Simulation summary

Q: What does DFT-HSE06 give for (Al_Ga + F) near the a-SiO$_{2}$/a-InGaZnO$_{4}$ interface (model 2) (4.1 Å into the amorphous InGaZnO4 from interface 1) (remark: one site in one model)?
A: The spin-only total magnetic moment of the supercell, charge state -1 is 0.00 μB.

Q: What does DFT-HSE06 give for N-decorated O vacancy near the interface of amorphous Al$_{2}$O$_{3}$ on amorphous InGaZnO$_{4}$ (5.1 Å into the amorphous Al2O3 from interface 1) (remark: one site in one model)?
A: The spin-only total magnetic moment of the supercell, charge state +1 is 0.00 μB, the N–O bond length, the shortest bond of the N atom, in charge state +1 is 1.577 Å and the IAO-based partial atomic charge on N at total charge +1 is -0.66 e.

Q: What does DFT-HSE06 give for Sb_S defect in a free-standing 1T-SnS$_{2}$ monolayer (remark: such sites, shapes and spins missed their lab check)?
A: The M$_{tot}$ (spin only, q = +2) is 1 μB, the nearest-neighbour Sb–S distance in charge state +2 is 2.48 Å, the Bader charge of the Sb atom in charge state +2 is 0.49 e, the M$_{tot}$ (spin only, q = +1) is 0.0 μB, the nearest-neighbour Sb–S distance in charge state +1 is 2.54 Å and the Bader charge of the Sb atom in charge state +1 is 0.32 e.

Q: What does DFT-HSE06 give for interstitial Co inside the layer in free-standing monolayer 2H-WSe2 (remark: the same atoms are lower as another defect; the spin is unsure; such sites, shapes and spins missed their lab check)?
A: The M$_{tot}$ (spin only, q = +1) is 2 μB.